Y2Al5N7 (space group R-3m, No. 166) / PET-MAD-S 1.6 (machine-learned potential) / lowest optical phonon at the zone centre (negative if imaginary) 81.56 cm⁻¹